Compound & Space group & Case & Theory & Remark & Result \\
\hline
AlBiO$_{3}$ & R-3 & - & DFT (PBEsol) & doubtful & unit cell dimension c 19.50 Å \\
AlBNP & P3m1 & - & PBE0 & - & computed E$_{g}$^dir 2.925 eV \\
TiO2(B) & C2/m & -2% uniaxial strain along [010] & DFT (PBEsol) & - & E$_{strain}$ 3.821 meV atom⁻¹; σ (uniaxial, tension positive) -4.879 GPa \\
Ga$_{3}$In$_{2}$N$_{6}$Sc & P31m & - & MACE-MPA-0 (machine-learned potential) & without LO-TO splitting & ω$_{max}$(Γ) 641 cm^-1 \\
ordered Mg$_{0.25}$Zn$_{0.75}$Se & P3m1 & - & DFT-LDA & - & cell volume per atom 22.6 Å3/atom \\
Co$_{4}$Fe$_{3}$Pd$_{4}$Pt & Pmm2 & -2.25% (010) biaxial strain & DFT (PBEsol) & - & net spin moment 1.44 μB per atom \\
NbSi2C3 & P3m1 & -3.6% biaxial strain in the (11-20) plane, other dimensions held & DFT (r2SCAN) & - & average nearest-neighbor distance ⟨d$_{NN}$⟩ 1.877 Å; minimum first-shell coordination distance d$_{min}$ of C 1.833 Å; longest center-to-vertex distance in the C coordination polyhedron 2.099 Å \\
L12 Mg$_{3}$Sn & - & - & PET-MAD-S 1.6 (machine-learned potential) & - & cell volume per atom 22.1 Å3/atom \\